Computed values

- Sn3Si4Ge7 in Imm2, orthorhombic, substitutional Al on the Si site (site 4 of 4), 1-in-8 replacement: PBEsol density of states within about 0.4 eV of the Fermi level 0.152 states/eV per atom
- intermetallic Ru7Rh2Pt5 in P3m1, trigonal: MS-PBEl density of states within about 0.4 eV of the Fermi level 1.167 states/eV per atom
- intermetallic Ca5Ag2Cd in Fmmm, orthorhombic, substitutional In on the Ag site, 1-in-8 replacement: r2SCAN substitution energy -0.40 eV
- beryllium arsenide BeAs2 in P2_1/c, monoclinic, (001)-oriented surface, t_film = 11.0 Å: PBEsol+D3(BJ) electron affinity 4.67 eV